Calculations on ordered Ta<sub>0.5</sub>Nb<sub>0.5</sub>P in P-6m2 (+2.25% equibiaxial strain in (0001), other strain components zero) with PET-OMat-S (machine-learned potential) yield a strain energy per atom of 20.12 meV per atom and an average in-plane normal stress (+ tensile, − compressive) of 8.543 GPa.
Calculations on CuPt-ordered InP<sub>0.5</sub>As<sub>0.5</sub> (+3% equibiaxial strain in (0001)) with PET-OMAD-S+D3(BJ) (machine-learned potential) (remark: without LO-TO splitting) yield a highest phonon wavenumber at q = 0 (without LO–TO splitting) of 305 cm^-1.
With DFT (PBEsol), we obtain for ordered YSc<sub>0.5</sub>In<sub>0.5</sub>N<sub>2</sub> in R3m a direction-averaged hole mass m<sub>h</sub> (harmonic mean) of 0.424 m0.
Calculations on As3 Mn2 Sr2 Zn1 in I4mm with DFT (PBEsol) (remark: not the ground state) yield a net spin moment of 0.7 μ_B/atom.